First-principles data

With LDA, we obtain for a sheet of HfSnSe4 (C2/m) (1 layer) an ionization energy of 5.96 eV.
Calculations on NaLiBaCa$_{5}$N$_{2}$ (No. 38) with PBE+D3(BJ) (remark: doubtful: it includes the strain energy of another functional's geometry) yield a ΔH$_{f}$ of -0.41 eV atom⁻¹.